Simulation summary

According to r2SCAN+U, ZnMnO<sub>2</sub> (space group P4<sub>1</sub>2<sub>1</sub>2, No. 92) has a ΔE<sub>f</sub> of -1.80 eV per atom.
According to HSE06 hybrid DFT, PdCl<sub>3</sub> (space group R-3c, No. 167) has a computed minimum direct band gap of 0.57 eV.
At the r2SCAN meta-GGA level, NiThSe (space group P6<sub>3</sub>/mmc, No. 194) shows an average volume per atom of 19.4 A^3/atom.
According to r2SCAN+U, PbFe<sub>2</sub>O<sub>4</sub> (space group P1, No. 1) has a net magnetic moment μ of 0.00 μ_B/atom.